MS2 gives TiNiAl2 (Cmcm) a density of states N(E) averaged over approximately EF ± 0.2 eV of 0.534 states/eV per atom.
vdW-DF3-opt1 gives tantalum monoxide (TaO) (R-3m, #166) (at 4 GPa) a density of states N(E) averaged over approximately EF ± 0.2 eV of 0.418 states/eV per atom and a mean Fermi speed of 7.939 10⁵ m/s.